Computed values

B3LYP-D4/C-PCM with 12 explicit outer waters predicts that [Ag(C2H4NO2)(H2O)2] (solvent: water) (T-shaped, singlet, ligand bound by 1 amine N; ligand, in any protonation state: glycinate) has an Ag–N(ligand amine) distance (mean) of 2.173 Å, an average Ag–OH₂ bond length of 2.465 Å, a H-bond count with outer waters (solute as donor) of 4 and a H-bond count with outer waters (solute as acceptor) of 6.